Computed values

formula; case; functional; result
the transition state of the gas-phase ligand exchange Pt(CH2CHCH2)2 + BH3 → PtH(CH2CHCH2) + BH2CH2CHCH2; singlet path, step 1 of 2; ωB97X-D3(BJ); "Pt-C distance (bond that the reaction breaks) 2.12 Å; Pt-C Mayer bond order (bond that the reaction breaks) 1.50; B-H distance (bond that the reaction breaks) 1.24 Å; B-H Mayer bond order (bond that the reaction breaks) 0.89; Pt-H distance (bond that the reaction forms) 2.09 Å; Pt-H Mayer bond order (bond that the reaction forms) 0.06"
transition state of the gas-phase insertion Pt(MeCp)(CH3)3 + SiF2 → Pt(SiF2CH3)(MeCp)(CH3)2; via the spin-singlet route; ωB97X-D3(BJ); "Pt-C distance (breaking bond) 2.21 Å; Pt-C Mayer bond order (breaking bond) 0.67; Pt-Si distance (forming bond) 2.46 Å; Pt-Si Mayer bond order (forming bond) 0.74; Si-C distance (forming bond) 2.69 Å; Si-C Mayer bond order (forming bond) 0.26"